Calculated properties

transition state of the gas-phase protolysis Pt(MeCp)(CH3)2I + HI → Pt(MeCp)(CH3)I2 + CH4, singlet channel, step 1 out of 2 | ωB97X-D3(BJ) | distance between the Pt and C atoms whose bond is broken in the reaction 2.23 Å | Mayer bond order of the reaction's scissile Pt–C bond 0.62 | distance between the H and I atoms whose bond is broken in the reaction 2.13 Å | Mayer bond order of the reaction's scissile H–I bond 0.47 | r_Pt–I (bond formed during the reaction) 3.75 Å | Mayer bond order of the Pt–I bond formed in the reaction 0.08
the gas-phase protolysis Pt(CH3)Cp(OH)2 + H2O → PtCp(OH)3 + CH4 | ωB97X-D3(BJ) | bond length r(Pt–C) (reactant 1, reacting bond) 2.04 Å | Mayer bond order of the first reactant's reacting platinum–carbon bond 0.93 | atomic charge of Pt in the first reactant from Hirshfeld population analysis 0.59 e | bond distance d(H–O) (reactant 2, reacting bond) 0.96 Å | Mayer's bond order for the reacting hydrogen-oxygen bond in the second-listed reactant 1.00
transition state of the gas-phase protolysis Pt(CH3)2(cod) + (CH3)3CNH2 → Pt((CH3)3CNH)(CH3)(cod) + CH4, singlet path; cod: 1,5-cyclooctadiene | ωB97X-D3(BJ) | d(Pt–C) of the breaking bond 2.49 Å | bond order (Mayer) of the Pt–C bond undergoing cleavage 0.45 | d(H–N) of the breaking bond 1.32 Å | bond order (Mayer) of the H–N bond undergoing cleavage 0.35 | distance between the Pt and N atoms of the bond being made 2.21 Å | MBO(Pt···N) for the bond being formed 0.43
reaction Pt(CH3C5H4)(CH3)3 + SiCl$_4$ → PtCl(CH3C5H4)(CH3)2 + SiCl$_3$CH$_3$ in the gas phase | ωB97X-D3(BJ) | bond length r(Pt–C) (reactant 1, reacting bond) 2.05 Å | Mayer bond order of the first reactant's reacting platinum–carbon bond 0.95 | atomic charge of Pt in the first reactant from Hirshfeld population analysis 0.49 e | bond distance d(Si–Cl) (reactant 2, reacting bond) 2.02 Å | Mayer's bond order for the reacting silicon-chlorine bond in the second-listed reactant 1.25 | q$_{Hirshfeld}$(Si) in reactant 2 0.34 e
the product complex of the gas-phase protolysis Pt(CH2CHCH2)2 + HI → Pt(CH2CHCH2)I + CH3CHCH2, singlet | ωB97X-D3(BJ) | distance between the Pt and C atoms whose bond is broken in the reaction 2.18 Å | Mayer bond order of the reaction's scissile Pt–C bond 1.07 | distance between the H and I atoms whose bond is broken in the reaction 4.24 Å | Mayer bond order of the reaction's scissile H–I bond 0.00 | r_Pt–I (bond formed during the reaction) 2.61 Å | Mayer bond order of the Pt–I bond formed in the reaction 0.76